Simulation summary

AlW [P4/nmm, No. 129]
functional: rev-vdW-DF2
remark: doubtful: it includes the strain energy of another functional's geometry
formation energy: -0.10 eV per atom

BeCd3HgS5 [P1]
functional: DFT-HSE06
ρ: 5.150 g cm⁻³
mean distance to the closest neighbouring atom: 2.334 angstrom
unit cell dimension a: 5.699 angstrom
length of lattice vector b: 6.937 angstrom
c-axis length: 6.936 angstrom
avg. distance from Cd to its 4 NNs: 2.546 angstrom

NiAs-type BaO [P63/mmc], (11-20) surface, 3.7 Å film
functional: HSEsol
theoretical bandgap: 2.11 eV
experiment: bulk BaO (rocksalt, Fm-3m): band gap = 4.0 eV

TiHfS$_{4}$ [C2/m, No. 12], 2D sheet, 2 layers
functional: HSE06+D3
theoretical minimum direct band gap: 1.212 eV